Computed values

Task: estimate the GGA-PBEsol result for Sr incorporated on the Sc sublattice in delafossite CuScO2 [R-3m] (1-in-7 replacement).
Answer: ΔE_sub 3.5 eV

Task: estimate the MS-B86bl result for Sc substituting for Zr in ZrGaAl2 [P4/mmm] (1 in 8).
Answer: electronic DOS in a window of about ±0.4 eV centered on the Fermi energy 0.419 states/eV per atom

Task: estimate the r²SCAN result for the (10-10) surface of Ca2MgAg3 [P-3m1] (4.3 Å film).
Answer: surface energy γ 0.8 J/m^2

Q: What does PET-OMat-S (machine-learned potential) give for monoclinic PbSn2Cd3As3Sb3 [Cm]?
A: The average volume per atom is 33 Å³/atom.

Q: What does r²SCAN give for Ir substituting for Ru in BaRuIn3 [R-3m] (1 in 7)?
A: The electronic DOS in a window of about ±0.4 eV centered on the Fermi energy is 0.514 states/eV per atom.

Q: What does v2-sregTM give for the (100) surface of MgPd7Sb2As2 [C2/m] (8.1 Å film)?
A: The vacuum work function is 4.5 eV.

Task: estimate the GGA-PBEsol result for orthorhombic CuNpCsS3 [Cmcm].
Answer: magnetization M 0.5 Bohr magnetons per atom

Task: estimate the HSE result for Ti2Co2NiSi4 [P-3m1] (remark: doubtful: it includes the strain energy of another functional's geometry).
Answer: formation energy from the elements -0.5 eV/atom

Task: estimate the BEEF-vdW result for W substituting for Co in Mn2CoAl [F-43m] (25% W) (remark: doubtful: the moment doesn't fit the electron count, so bands are partly filled on this k-mesh).
Answer: net spin magnetisation per cell 24.12 μB and highest spin magnetic moment among all atomic sites 3.011 μB

Task: estimate the PET-OMat-S (machine-learned potential) result for cubic AlNiRhMn [F-43m].
Answer: lowest optical-branch frequency at the BZ center (negative for an imaginary mode) 177.4 1/cm

Q: What does r²SCAN give for Hg incorporated on the Ga sublattice in tetragonal ordered YZn2Ga0.5Al1.5 [P-4m2] (1-in-4 replacement)?
A: The ΔE_sub is 0.5 eV.

Task: estimate the GGA-PBEsol result for a neutral Ba antisite on the K site in trigonal V2MnBaK2O8 [P-3m1] (pure-element reservoirs, 28-atom supercell).
Answer: defect formation energy -1.1 eV

Q: What does PET-MAD-S 1.6 (machine-learned potential) give for a neutral vacancy on the Se sublattice in cubic CuTa4Te4Se4 [F-43m] (pure-element reservoirs, 52-atom supercell)?
A: The defect formation energy is 3.7 eV.

Task: estimate the TM result for a neutral Si vacancy (next to 2 Si and 2 Sn) in Sn5Ge3Si4 [P1] (24-atom cell, from the pure elements) (remark: doubtful: it includes the strain energy of another functional's geometry).
Answer: defect formation energy 1.3 eV

Task: estimate the r²SCAN result for triclinic Ag2Mg13 [P-1].
Answer: lattice constant a 5.871 Å, lattice constant b 7.532 Å and unit cell dimension c 8.030 Å

Task: estimate the HSE result for a (101) film of Sr2BiF2 (about 8 Å thick (on the ordered crystal's own axes)).
Answer: calculated energy band gap 0.0 eV

Q: What does HSE give for the (110) surface plane of tetragonal AuSrAs [I41md] (4.6 Å thick layer)?
A: The calculated minimum vertical band gap is 0.592 eV.

Task: estimate the GGA-PBEsol result for the (001) surface plane of monoclinic NaO2Cl [C2/c] (11.4 Å thick layer).
Answer: surface energy γ 0.2 J/m^2

Task: estimate the r²SCAN result for Fe substituting for Co (next to 6 Co, 2 Ge and 3 Si) in Co7Ge3Si [P3m1] (1 in 21) (remark: doubtful: the cells may differ in a second way, such as a distortion that only some of them made, so their differences needn't come from the stated change).
Answer: electronic DOS in a window of about ±0.4 eV centered on the Fermi energy 0.687 states/eV per atom and DOS spin polarization near E_F -35.52 %

Task: estimate the HSE result for the (10-10) surface plane of hexagonal Zr8Sc [P6/mmm] (14.9 Å thick layer).
Answer: vacuum work function 4.3 eV

Task: estimate the HISS result for the (11-20) surface plane of hexagonal SnCuZr [P63mc] (8.8 Å thick layer) (remark: doubtful: it includes the strain energy of another functional's geometry).
Answer: surface energy γ 1.6 J/m^2

Task: estimate the GGA-PBEsol result for Fe incorporated on the Ru sublattice in monoclinic Ru2Y5O12 [C2/m] (1-in-4 replacement) (remark: doubtful: two programs disagree under PBEsol).
Answer: net spin magnetisation per cell 12 μB and highest spin magnetic moment among all atomic sites 3.040 μB

Task: estimate the vdW-DF-cx result for the (100) surface plane of tetragonal ordered Cd0.2Hg0.8Se0.8Te0.2 [I-4m2] (4.4 Å thick layer).
Answer: CBM depth below vacuum 4.2 eV

Task: estimate the GGA-PBEsol result for tetragonal AgIr2Mg3 [P4/mmm].
Answer: incompressibility 118 GPa

Task: estimate the LDA result for the (100) surface plane of tetragonal AuPdSrAs2 [P4/nmm] (8.9 Å thick layer) (remark: doubtful: it includes the strain energy of another functional's geometry).
Answer: surface energy γ 0.9 J/m^2

Task: estimate the r²SCAN result for a neutral Li interstitial defect in tetragonal GaIn6As7 [I-4m2] (28-atom host supercell).
Answer: largest displacement of a host atom 0.091 Å

Q: What does DD-r²SCANH give for Ti incorporated on the Bi sublattice in rhombohedral AlBiO3 (1-in-8 replacement) (remark: doubtful)?
A: The calculated maximum gap around the Fermi energy is 3.341 eV.

Task: estimate the r²SCAN+SOC result for a neutral H interstitial defect in trigonal Al2YbSi2 [P-3m1] (pure-element reservoirs, 30-atom supercell) (remark: doubtful: it includes the strain energy of another functional's geometry).
Answer: defect formation energy 0.5 eV

Q: What does vdW-DF-cx give for tetragonal W7Ta [P-4m2] (remark: doubtful: it includes the strain energy of another functional's geometry)?
A: The ΔH_mix from the Pm-3n end members Ta and W is -27.08 meV atom⁻¹.

Task: estimate the r²SCAN result for a neutral H interstitial defect in orthorhombic ordered NbW0.5Mo0.5Si4 [Cmm2] (pure-element reservoirs, 36-atom supercell).
Answer: defect formation energy 0.5 eV

Task: estimate the OFR2 result for hexagonal NbW2TiSe8 [P-6m2].
Answer: electronic DOS in a window of about ±0.4 eV centered on the Fermi energy 0.347 states/eV per atom

Q: What does r²SCAN give for the (001) surface plane of orthorhombic InRbPo [Cmcm] (13.8 Å thick layer)?
A: The CBM depth below vacuum is 2.9 eV.